Calculated properties

formula  symmetry  theory  Voigt–Reuss–Hill shear modulus [GPa]  polycrystalline Young's modulus (Hill) [GPa]  stiffness matrix element C11 [GPa]  stiffness matrix element C12 [GPa]  stiffness matrix element C13 [GPa]  stiffness matrix element C33 [GPa]
ZnCd4S3Te2  R3m, rhombohedral  Stillinger-Weber (force field)  28.24  73.36  100.5  41.63  39.22  106.3